Calculated properties

[transition-state theory on RPBE with r2SCAN+rVV10's prefactor] single Sb adatom on the Ir(111) surface (remark: the same calculation in r2SCAN+rVV10 missed its lab check on barriers): rate per path of hopping in the easiest direction (25 °C) = 3.2e+07 s⁻¹, rate per path of hopping in the easiest direction (100 °C) = 3e+08 s⁻¹, rate per path of hopping in the easiest direction (250 °C) = 3.8e+09 s⁻¹, rate per path of hopping in the easiest direction (400 °C) = 1.6e+10 s⁻¹
[transition-state theory on PBEsol] single Ge adatom on the Rh(110) surface (remark: the same calculation in r2SCAN+rVV10 missed its lab check on barriers): rate per path of hopping in the easiest direction (25 °C) = 1.4e+06 s⁻¹, rate per path of hopping in the easiest direction (100 °C) = 2.4e+07 s⁻¹, rate per path of hopping in the easiest direction (250 °C) = 6e+08 s⁻¹, rate per path of hopping in the easiest direction (400 °C) = 3.6e+09 s⁻¹